Simulation summary

Compound & Method & Remark & Result \\
\hline
Ta5Si3/Si(111) metal-semiconductor junction, with Pt segregated at the interface & r2SCAN with HSE06 band edges & this method failed its lab check & ΦBn 0.70 eV; ΦBp 0.42 eV \\
SrHfO3(001) with an Al3Sc(111) overlayer & r2SCAN+rVV10 with HSE06 band edges & - & ΦBn 1.40 eV \\
trigonal Si3N4(10-10)/rhombohedral GeSb2Te4(0001) heterojunction & r2SCAN+rVV10 with HSE06 band edges & - & band offset VBM(Si3N4) − VBM(GeSb2Te4) -1.99 eV \\
largely disordered HfIr electrode on HfO2, interfacial oxygen 2 nm⁻² & DFT (r2SCAN) & a learned potential made the glass; this method failed its lab check & EWF 3.741 eV \\
amorphous Hf0.8Ti0.2O1.45N0.36 on 3C-SiC & DFT (r2SCAN) & a learned potential made the glass; this method failed its lab check & mass density of the insulator 8.243 g cm⁻³; insulator ε∞ 4.858 \\
1L-GeSe on a ZrTe2 electrode & r2SCAN+rVV10 with HSE06 band edges & this method failed a lab check: a barrier's change between two contacts, against spectra & ΦBn 1.643 eV; ΦBp 0.227 eV \\
TiAl/BAs(001) metal-semiconductor junction & r2SCAN with HSE06 band edges & this method failed a lab check: a barrier's change between two contacts on one III–V crystal; this method failed a lab check: a barrier's change between two nitrides or other such compounds on Si or Ge & ΦBn 1.12 eV; ΦBp 0.64 eV \\
orthorhombic NiGe(101)/half-Heusler TaRuSb(110) interface & r2SCAN+rVV10 & this method failed a lab check: work of separation & work of separation 3.04 J/m2 \\
P-3m1 Sb2Te(0001) on P63/mmc CuAlO2(10-10) & r2SCAN+rVV10 & this method failed a lab check: work of separation & work of separation 0.45 J/m2 \\
LaIn0.25Al0.75O3/SrTi0.75Hf0.25O3 heterojunction, coherently strained to (001)-oriented LaIn0.25Al0.75O3 & a dielectric-dependent hybrid with spin–orbit coupling & this method failed a lab check: barrier for electrons & band offset CBM(SrHf0.25Ti0.75O3) − CBM(LaAl0.75In0.25O3) -2.475 eV \\
orthorhombic BaBr2(001)/tetragonal SrHBr(001) heterojunction & r2SCAN+rVV10 with HSE06 band edges & - & band offset VBM(BaBr2) − VBM(SrHBr) 0.05 eV; band offset CBM(BaBr2) − CBM(SrHBr) 0.47 eV \\
orthorhombic KAs(001)/tetragonal Sr4As2O(101) interface & r2SCAN+rVV10 & - & work of separation 0.59 J/m2; minimum distance across the interface d_min 2.73 Å; interface dipole barrier -0.22 eV \\
Ir(001) on YAlO3(100) (orthorhombic perovskite structure) & r2SCAN+rVV10 with HSE06 band edges & - & ΦBn 3.82 eV \\
Ge0.1875Si0.8125/Si heterojunction, coherently strained to (001)-oriented Si0.75Ge0.25 & HSE06 with spin–orbit coupling & - & band offset CBM(Si) − CBM(Si0.8125Ge0.1875) -0.144 eV; band offset VBM(Si0.8125Ge0.1875) − VBM(Si) 0.098 eV; calculated band gap Eg of Ge0.1875Si0.8125 1.007 eV; calculated band gap Eg of Si 0.961 eV \\
HfW2/SiGe(001) metal-semiconductor junction & DFT (r2SCAN) & - & interfacial energy σ 0.40 J/m2 \\
TiRe on F-terminated diamond(110) & DFT (r2SCAN) & - & interfacial energy σ -4.13 J/m2 \\
La0.8Ta0.2O1.7/Si & dielectric-dependent PBE0 & a learned potential made the glass; this method failed its lab check & calculated electronic band gap of the insulating layer 5.488 eV \\
1L-GeS on a Bi(0001) electrode & r2SCAN+rVV10 with HSE06 band edges & this method failed a lab check: a barrier's change between two contacts, against spectra & ΦBn 1.084 eV; ΦBp 1.316 eV \\
hexagonal ZnS(0001)A [4H polytype]/α-CaF2(111) interface & r2SCAN+rVV10 & - & minimum distance across the interface d_min 2.04 Å; interface dipole barrier 0.95 eV \\
tetragonal Ta2B(001)/rock-salt NiO(100) Schottky contact & r2SCAN+rVV10 with HSE06 band edges & this method failed a lab check: a barrier's change between two metals on one substrate & ΦBn 1.96 eV; ΦBp 2.66 eV \\
cubic BaMoO3(110)/cubic V3Sn(110) interface & r2SCAN+rVV10 & - & work of separation 3.45 J/m2; minimum distance across the interface d_min 1.87 Å; ΔΦ (BaMoO3 relative to V3Sn) -0.49 eV \\
I-42d MgGeP2(110) on I-42d AgGaS2(110) & r2SCAN+rVV10 & - & work of separation 1.57 J/m2; closest atomic contact across the interface 2.30 Å; interface dipole potential step -0.35 eV \\
cubic GaSb(110)/anosovite-type Ta3N5(001) interface & r2SCAN+rVV10 & - & work of separation 0.68 J/m2; minimum distance across the interface d_min 1.96 Å; interface dipole barrier 0.38 eV \\
hexagonal LiPd(0001)/cubic TiW(100) [bcc (100)] interface & r2SCAN+rVV10 & - & work of separation 4.04 J/m2; minimum distance across the interface d_min 2.49 Å; ΔΦ (LiPd relative to TiW) 1.42 eV \\
tetragonal CdSnP2(110)/tetragonal AlInAs2(112) [zincblende (110)] heterojunction, lattice match 2 & hybrid DFT (HSE06) & not checked against measurements & band offset VBM(CdSnP2) − VBM(AlInAs2) -0.18 eV; band offset CBM(CdSnP2) − CBM(AlInAs2) -0.39 eV \\
orthorhombic ScSi(010)/orthorhombic Cu3AsS4(010) interface & r2SCAN+rVV10 & this method failed a lab check: work of separation & work of separation 2.28 J/m2 \\
rhombohedral LaAlO3(01-12)/trigonal CaCd2As2(0001) interface & r2SCAN+rVV10 & - & minimum distance across the interface d_min 2.15 Å \\
tetragonal TiSb2(110)/cubic VN(100) interface & r2SCAN+rVV10 & - & work of separation 1.50 J/m2; minimum distance across the interface d_min 2.03 Å; ΔΦ (TiSb2 relative to VN) 0.86 eV \\
Mo3Ge/N-terminated diamond(110) metal-semiconductor junction & r2SCAN with HSE06 band edges & this method failed its lab check & ΦBn 2.68 eV; ΦBp 2.61 eV \\
rutile-type RuO2(110)/orthorhombic Y3TaO7(110) Schottky contact & r2SCAN+rVV10 with HSE06 band edges & this method failed a lab check: a barrier's change between two metals on one substrate & ΦBn 3.29 eV; ΦBp 1.78 eV \\
crystalline ZrAlC2 electrode on ZrO2, interfacial oxygen 7 nm⁻² & DFT (r2SCAN) & a learned potential made the glass; this method failed its lab check & EWF 4.360 eV \\
tetragonal FePd(001)/pyrite-type PdAs2(100) interface & r2SCAN+rVV10 & - & work of separation 3.08 J/m2; minimum distance across the interface d_min 2.38 Å; ΔΦ (FePd relative to PdAs2) -0.70 eV \\